Calculated properties

r²SCAN+rVV10 gives Re on Hf's site beside a vacancy of S in free-standing monolayer 1T-HfS2 (remark: not checked against measurements) a formation energy when neutral (from hcp Re, hcp Hf and α-S) of 7.95 eV.
r²SCAN+rVV10 gives free-standing 2H-WSe2 monolayer with P replacing one Se atom and a neighbouring Se atom missing from the same plane (remark: not checked against measurements) a formation energy when neutral (from black P and solid Se) of 4.28 eV.
HSE06 hybrid DFT predicts that Ge on In's site beside a vacancy of Se in free-standing monolayer InSe (remark: not checked against measurements) has a formation energy when neutral (from diamond-structure Ge, solid In and solid Se) of 3.61 eV.
HSE06 hybrid DFT gives Zn on Sn's site in free-standing monolayer 1T-SnSe2 (remark: a lower bound, as the guest's own compounds aren't counted; not checked against measurements) a neutral defect formation energy under Sn-rich conditions, with μ_Zn referenced to hcp Zn of 0.96 eV and a neutral defect formation energy under Se-rich conditions, with μ_Zn referenced to hcp Zn of -0.26 eV.
HSE06 hybrid DFT gives H on Se's site in free-standing monolayer GaSe (remark: a lower bound, as the guest's own compounds aren't counted; not checked against measurements) a formation energy in charge state 0, Ga-rich conditions, with H in equilibrium with H2 gas of 1.87 eV and a formation energy in charge state 0, Se-rich conditions, with H in equilibrium with H2 gas of 3.29 eV.
rev-vdW-DF2 predicts that Mo-substitutional Ag in freestanding ML 2H-MoS2 (remark: a lower bound, as the guest's own compounds aren't counted; not checked against measurements) has a formation energy of the neutral defect, Mo-rich, relative to face-centred cubic Ag of 6.77 eV and a formation energy of the neutral defect, S-rich, relative to face-centred cubic Ag of 4.09 eV.
rev-vdW-DF2 predicts that In on B's site in free-standing monolayer h-BN (remark: depends on the cell's size; a lower bound, as the guest's own compounds aren't counted; not checked against measurements) has a ΔH_f(q = 0), B-rich, In referenced to its elemental solid of 6.63 eV and a ΔH_f(q = 0), N-rich, In referenced to its elemental solid of 4.08 eV.
rev-vdW-DF2 predicts that Mo-substitutional Cu in freestanding ML 2H-MoTe2 (remark: a lower bound, as the guest's own compounds aren't counted; not checked against measurements) has a formation energy of the neutral defect, Mo-rich, relative to face-centred cubic Cu of 3.32 eV and a formation energy of the neutral defect, Te-rich, relative to face-centred cubic Cu of 2.79 eV.
rev-vdW-DF2 predicts that O_S (inner site) in free-standing monolayer TiS3 (remark: a lower bound, as the guest's own compounds aren't counted; not checked against measurements) has a formation energy in charge state 0, Ti-rich conditions, with O in equilibrium with O2 gas of -2.89 eV and a formation energy in charge state 0, S-rich conditions, with O in equilibrium with O2 gas of -1.50 eV.
rev-vdW-DF2 predicts that an adatom of S on the Se face on free-standing monolayer WSSe (Janus 2H) (remark: the same atoms are lower as another defect; not checked against measurements) has an E_f (q = 0) vs. α-S of 1.44 eV.
r²SCAN+rVV10 predicts that a single-atom Ge adsorbate on free-standing puckered GeSe monolayer (remark: the same atoms are lower as another defect; not checked against measurements) has a formation energy when neutral (from diamond-structure Ge) of 1.65 eV, a ΔE_f, neutral charge state, Ge-rich conditions of 1.65 eV and a ΔE_f, neutral charge state, Se-rich conditions of 1.82 eV.
rev-vdW-DF2 gives W-substitutional Au in freestanding ML 2H-WS2 (remark: a lower bound, as the guest's own compounds aren't counted; not checked against measurements) a formation energy of the neutral defect, W-rich, relative to face-centred cubic Au of 6.68 eV and a formation energy of the neutral defect, S-rich, relative to face-centred cubic Au of 4.19 eV.